Calculated properties

When monoclinic BiSr4Br5(100) (C2/m, #12) (film 9.2 angstroms in thickness) is calculated with GGA-PBEsol, the ionization energy is 3.43 eV.